Within DFT-HSE06, Mg4RhPd2Au in R-3m (+2% uniaxial strain along [0001]) is found to have a density of states within about 0.2 eV of the Fermi energy of 0.366 states/eV per atom, a strain energy of 3.191 meV atom⁻¹ and a tension-positive uniaxial stress of 3.038 GPa. CuTiF6 in Fm-3m was studied in MS2, where its net spin moment equals 0.12 μB/atom. Within DFT-PBEsol, Na3SeO4H in P-43m is found to have a cell volume per atom of 14.3 Å^3/atom. Li2CdGeBr6 in R3 was studied in PET-OMat-S (machine-learned potential), where its stiffness matrix element C44 equals 10.61 GPa, its Hill-averaged Poisson ratio equals 0.317, its polycrystalline longitudinal sound velocity equals 3.066 km s⁻¹, its isotropic aggregate V$_{S}$ equals 1.587 km s⁻¹ and its Debye temperature from elastic wave velocities equals 176.3 K. Within SOGGA, CaCu$_{2}$Pt in R3m, #160 is found to have a density of states within about 0.2 eV of the Fermi energy of 0.371 states/eV per atom and an average v$_{F}$ of 6.380 10⁵ m/s. Within DFT-r2SCAN, Na2SnTeO6 in R3 (+2% uniaxial strain along [0001], other dimensions held) is found to have a strain energy of 1.453 meV atom⁻¹ and a tension-positive uniaxial stress of 1.739 GPa. BrCs$_{2}$I$_{3}$Sn in I4mm, #107 was studied in SevenNet-0 (machine-learned potential), where its enthalpy of formation equals -1.31 eV atom⁻¹. MgCd2Zn2Se5 in R3m (on the lattice of MgCd2Zn2S5) was studied in DFT-r2SCAN, where its mean NN distance equals 2.414 angstrom and its average nearest-neighbor distance at the 4-coordinate Se site equals 2.446 angstrom. Cd3HgSeS2Te in Cm was studied in Stillinger-Weber (force field), where its compression modulus equals 54 GPa. Within DFT (LDA), Ni$_{2}$Si in Fm-3m, #225 (on the lattice of Ir2Si) is found to have a net spin moment of 0.00 μB/atom. Within DFT-HSE06, AlAs$_{4}$BGa$_{2}$ in P3m1, #156 is found to have an enthalpy of formation of -0.23 eV atom⁻¹. Within DFT-PBEsol, AuI$_{4}$In in I-4, #82 is found to have a cell volume per atom of 39.2 Å^3/atom.